Calculated properties

a-InGaZnO4, In atom (neighbours O at 2.10, 2.10, 2.16, 2.17, 2.21 and 2.45 Å; nearest metal Ga at 3.06 Å; 5.3 Å from the defect) at an O vacancy with one H 4.1 Å away (charge 0; as H on metal; the missing O was bonded to 2 In, 1 Ga and 1 Zn; the metals nearest to the vacant site are In at 1.9 Å, In at 2.1 Å, Zn at 2.2 Å, Ga at 3.3 Å and Ga at 3.4 Å); r2SCAN meta-GGA (remark: a learned potential made the glass; it may ionize in a larger cell; this form is never the stable one in HSE06); s-orbital spin population in the atom's PAW sphere: 0.004 electrons; on-site p spin magnetisation within the PAW radius: 0.001 electrons; net spin of d character in the atom's projector augmented-wave sphere: 0.001 electrons
clean ZrN(100) surface, ordered monolayer of the thiol C4H10S (R-SH → RS* + ½ H2, R = butyl), 3.82 molecules per square nanometre, with 2 in the computational cell; optB88-vdW on rev-vdW-DF2 geometries (remark: not checked against measurements); monolayer formation energy per molecule from the uncoated substrate and the vapor (negative values favorable): -2.37 eV
sigma-9 (221)[1-10] symmetric tilt grain boundary in bcc Mo containing Bi, solute coverage of one atom per 0.89 nm²; r2SCAN meta-GGA (remark: not checked against measurements); E_seg^FS (substitutional site in bulk Mo → most stable site on either fracture surface, negative = bound): -4.88 eV
α-gallium(III) nitride, fluorine–iron defect pair (FN–FeGa), charge +1, spin 2, about Cs symmetry, nucleus: N with 3 Ga at 1.91 to 1.94 Å and 1 Fe at 1.95 Å, 1.95 Å from the atom with the most spin; r2SCAN on HSE06 geometries (remark: in a test radical the isotropic part was over 25% off the all-electron value); isotropic ¹⁴N hfcc: 3.51 MHz; axial part b of the ¹⁴N hyperfine interaction (A∥ = a_iso + 2b): 0.63 MHz
hydroxylated monoclinic HfO2(-111), with 2.3 terminal OH, 2.3 bridging OH and 2.3 H2O per nm², surface O atom (bonded to 2 H and Hf; donating an H bond to O; 0.2 Å below the adsorbate-free surface's top heavy atom) beside intact adsorbed RuO4, coverage 0.76 per nm²; r2SCAN ΔSCF on r2SCAN+rVV10 geometries (remark: its lab check passed, but had no case like this; a bond of the surface opens); O 1s BE (vs. E_vac of the adsorbate-free surface, one-point calibration to experiment): 538.33 eV; O 1s relative binding energy (substrate line set to zero): 3.59 eV; O 1s core-level shift excluding final-state screening, relative to the same line of the substrate: 1.87 eV; O 1s final-state shift vs. the substrate line: 1.72 eV
amorphous ternary oxide containing gallium and zinc in a mole ratio of 2 to 1, O atom (neighbours Ga at 1.84 Å (which has 4 O), Ga at 1.90 Å (4 O), Ga at 1.93 Å (4 O); 2.56 Å from the defect) at an O vacancy holding one H (charge +1; as H on metal; the missing O was bonded to 2 Ga and 1 Zn; nearest metals Ga at 1.9 Å, Zn at 2.0 Å, Ga at 2.5 Å, Ga at 2.5 Å and Zn at 3.5 Å); HSE06 on r2SCAN geometries (remark: such values missed their lab check; a learned potential made the glass; includes a lasting rearrangement of the glass); ¹⁷O quadrupolar coupling constant C_Q: 5.76 MHz; quadrupole asymmetry parameter η: 0.03
amorphous ternary oxide containing indium and zinc in a mole ratio of 2 to 1, O atom (neighbours Zn at 1.96 Å (which has 5 O), In at 2.12 Å (6 O), In at 2.17 Å (6 O), In at 2.42 Å (6 O)), melt-quench model no. 8, without defects, 1 eV smearing, energy calibration from the experimental ZnO peak position; r2SCAN with a full core hole (remark: such values missed their lab check; a learned potential made the glass); O K-edge absorption onset at a cross section of 0.25 Mb: 531.39 eV; O K-edge absorption centroid position in the 528–548 eV window: 538.47 eV; O K-edge XAS peak position (1st of 4 peaks): 533.2 eV; O K-edge absorption peak energy (2nd of 4 peaks): 535.8 eV; O K-edge XANES peak position (peak 3 of 4): 539.9 eV; energy position of peak 4 of 4 in the O K-edge X-ray absorption near-edge structure: 544.4 eV
amorphous In-Zn oxide (In:Zn = 1:5), O atom (bonded to 4 Zn; 3.05 Å from the defect) at interstitial H (charge -1; as a hydroxyl; nearest metals Zn at 2.5 Å, Zn at 2.6 Å, Zn at 2.6 Å, Zn at 2.7 Å and In at 2.7 Å); r2SCAN meta-GGA (remark: not checked against measurements; a learned potential made the glass; it may ionize in a larger cell; metals trap two of the electrons, and in HSE06 such forms are almost never as stable as charge +1; includes a lasting rearrangement of the glass; without the cell's charged background, about 0.2 eV higher per unit of positive charge; with the core hole its sign may differ); ΔE_B(O 1s, initial state) with respect to the pristine-film O average: 0.01 eV; O 1s BE shift (initial state only, same atom, defective minus pristine): 0.01 eV
α-aluminum oxide [R-3c, No. 167], gallium–nitrogen defect pair (GaAl–NO), charge 0, spin 1/2, about C1 symmetry, nucleus: O with 4 Al at 1.87 to 2.02 Å, 2.66 Å from the atom with the most spin; HSE06 hybrid DFT; ¹⁷O isotropic hyperfine coupling constant: -15.5 MHz; anisotropic ¹⁷O hyperfine coupling constant b (A∥ = a + 2b): -7.47 MHz; C_Q(¹⁷O): 2.41 MHz; η: 0.55; atomic spin population (Voronoi partitioning): 0.043 electrons; s-orbital spin population in the atom's PAW sphere: 0.002 electrons
B4 zinc(II) oxide, tellurium incorporated on the oxygen sublattice (TeO), lowest formation energy configuration for each q; HSE06 hybrid DFT (remark: not checked against measurements); Ω_rel at q = 0: 21.6 Å³; rate of change of formation energy with (001) in-plane biaxial tensile strain at charge 0: -205 meV/%; strain derivative of the defect formation energy under uniaxial tension along [100], charge state 0: -58 meV/%
SiClF3* → SiClF2* + F* on the Mo/Si-terminated (110) surface of tetragonal MoSi2; RPBE//rev-vdW-DF2 (remark: DFT didn't follow the whole path); E_TS relative to the gas-phase reactant: 0.99 eV
α-cristobalite SiO2(101) with 4.9 single silanols per nm², band of the antisymmetric Ir-C stretch of CH bonded to two C and Ir (mixed with the skeletal bend at CH bonded to two C and Ir; one mode per cell) at the reacting site after the step O-H* + Ir(MeCp)(chd) → O-Ir(chd)* + MeCpH (chd = 1,3-cyclohexadiene), 1.6 nm² cell; DFT (PBEsol) (remark: the product may have lower forms); mean internuclear distance r of the bonds taking part in the stretch: 2.074 Å
a shorted capacitor of polar (Pca21) Hf0.5Zr0.5O2 (001) between Ti-ended TiN(111) electrodes, 8 cation planes thick, ordered alloy, rock-salt TiN strained to fit the film, single domain, polarization counted from cubic fluorite, with Ga in place of all the outermost cations and 1/2 O removed for each outermost cation at its top interface, polarized toward the top interface; RPBE on r2SCAN+rVV10 geometries (remark: not checked against measurements; an interface reacted; the reference film became distorted at an interface); top-interface n-type SBH change from its stoichiometric value: 1.13 eV
V_O near the a-La2O3/a-SiO2 interface, 6.1 Å deep in the a-La2O3 layer measured from interface 1, bonded to 4 La; r2SCAN meta-GGA (remark: one site in one model; shallow levels aren't counted; a nearby site is lower; a lower state of another sort isn't counted; includes a wider rearrangement of the stack; a lower structure may be missing); equilibrium charge state for E_F = E_VBM of a-La2O3: 2 e; stable defect charge for the Fermi level at the bottom of the conduction band of amorphous La2O3: -1 e
ZrO2 in space group Pca2₁ (No. 29), (011) film at -1% in-plane biaxial strain, single-domain switching via the tetragonal structure; DFT (PBEsol) (remark: not checked against measurements); polarisation switching barrier: 40.0 meV per formula unit; P_s = ΔP/2 along the c axis: 56.6 μC cm⁻²
wurtzite AlN alloyed with Y at 25% of cation sites, where Y-containing and Y-free basal cation planes alternate, zero stress, Al36Y12N48 supercell, homogeneous polarization switching via the layered hexagonal phase; DFT (PBEsol) (remark: not checked against measurements); polarisation switching barrier: 163.8 meV per formula unit; energy difference between the reversed and initial states at fixed dopant positions: -0.1 meV per formula unit